Simulation summary

Sb2SnSe5 [P1, no. 1], neutral selenium-site vacancy (VSe) (site 2 of 5), 32-atom simulation cell
functional: HSE06+D3(BJ)
calculated widest gap in the density of states around EF: 1.974 eV
calculated E_gap (HOMO-LUMO): 1.974 eV